Computed values

- GeNbTi (I4/mmm, No. 139): r2SCAN+rVV10 (remark: doubtful: it includes the strain energy of another functional's geometry) ΔH_f -0.57 eV per atom
- ordered CsVTe0.5S0.5Se2 (P1, No. 1): WC (remark: doubtful: it includes the strain energy of another functional's geometry) ΔH_f -0.81 eV per atom
- Rb2NaTa3O9 (P-3m1): PBEsol ΔH_f -2.66 eV per atom
- Ag2BaP2 (I4/mmm, No. 139): HSE06 (remark: doubtful: it includes the strain energy of another functional's geometry) ΔH_f -0.51 eV per atom